WC predicts that rhombohedral MgS2Sr [#166] (+2% axial strain along [11-20] at fixed cross-section) has a calculated E_gap of 2.6 eV.

WC gives a free-standing 2D crystal of MoS4V (in-plane uniaxial ε = +1%, ⊥ shortest lattice translation) a calculated E_gap of 0.0 eV.

TPSS predicts that orthorhombic O6SnSr2Zr [#38] has a calculated E_gap of 2.5 eV.

HSE06@PBE gives tetragonal KLiN2Sn [#115] ((100) plane strained biaxially by -1%) a calculated E_gap of 1.6 eV.

Measurements on ZnS0.5Te0.5 (alloy) find a band gap of 2.36 eV. HSE06@PBE predicts that rhombohedral ordered ZnS0.5Te0.5 [#160] has a calculated E_gap of 1.1 eV.

DFT (r2SCAN) predicts that HfZrTi2N4 [Pmmm] (+0.8% biaxial strain in the (010) plane) has a calculated E_gap of 0.0 eV.

DFT (r2SCAN) predicts that trigonal MoReSTe3 [#156] has a calculated E_gap of 0.0 eV.

GW (G0W0@PBE) gives cubic LiNaSe [#216] ((001) plane strained biaxially by -0.75%) a calculated E_gap of 4.1 eV.

HSE06@PBE predicts that orthorhombic perovskite barium metaplumbate (-0.5% axial strain in the [100] direction) (remark: doubtful: the k-points may have missed a band edge, or a crossing of bands) has a calculated E_gap of 0.5 eV.

In the lab, CsCl (Pm-3m) shows a band gap of 8.3 eV (CsCl type, mostly low-temperature values). PW91 gives alpha-CsCl [Pm-3m] a calculated E_gap of 5.1 eV.

AM05 predicts that orthorhombic GeS6Si2 [#21] has a calculated E_gap of 1.3 eV.

HSE06@PBE predicts that orthorhombic ordered Sn0.5Si0.5O2 [#65] (+0.5% axial strain in the [100] direction) has a calculated E_gap of 3.6 eV.

AM05 gives rhombohedral Br2MgP2Y2 [#160] a calculated E_gap of 1.2 eV.

HSE03 predicts that triclinic KMoS2 [#2] (+2% axial strain along [100] at fixed cross-section) has a calculated E_gap of 1.2 eV.

GLLB-SC gives rhombohedral O14SnTi3Y4 [#166] a calculated E_gap of 5.4 eV.

In experiments on unstrained SiC (4H, P63mc), the band gap is 3.26 eV (below 5 K). GFN1-xTB (tight binding) predicts that 4H-silicon carbide (+1% axial strain along [0001] at fixed cross-section) has a calculated E_gap of 2.4 eV.

Measurements on Mn0.5Cd0.5S (alloy) find an optical gap of 2.24 eV (powder, direct-gap plot, (αhν)^2, diffuse reflectance Tauc plot). PBE0 predicts that monoclinic CdMnS2 [#8] has a calculated E_gap of 3.3 eV.

HSE06@PBE gives trigonal Al2BN3 [#156] (at 9 GPa) a calculated E_gap of 4.4 eV.

DFT (LDA) predicts that monoclinic B2FeNi [#13] has a calculated E_gap of 0.0 eV.

PBE+SOC predicts that trigonal ordered Al0.5Ga0.5N [#156] (constrained to the AlInN2 lattice) has a calculated E_gap of 1.5 eV.

As measured, CdSnO3 (R-3) has a band gap of 3.07 eV (ilmenite). HSE06@PBE gives ilmenite cadmium metastannate [#148] a calculated E_gap of 2.7 eV.

Experimentally, ScN (Fm-3m) has a band gap of 0.9 eV. GW (G0W0@PBE) predicts that layered hexagonal scandium nitride has a calculated E_gap of 1.4 eV.

DFT (LDA) predicts that SbNbS4 [P-6m2] (+2% biaxial strain in the (0001) plane) has a calculated E_gap of 0.0 eV.

PBE0 predicts that trigonal Al3BN4 [#156] has a calculated E_gap of 6.6 eV.